According to r²SCAN+rVV10, dicobalt hexacarbonyl tert-butylacetylene adsorbed on Ir(111), with a quarter layer of O in fcc hollows (2×2) (associative (non-dissociative) adsorption at 0.98 nm⁻²) (remark: at best metastable, as a reacted form is lower in r2SCAN+rVV10) has a min. d(C–Ir), adsorbate C to surface Ir of 2.07 angstrom, a largest Co-C bond length change, adsorbed minus free molecule of 0.194 angstrom, a largest C-H bond length change, adsorbed minus free molecule of 0.150 angstrom and a largest-magnitude change in C-C bond length on adsorption (signed) of 0.035 angstrom.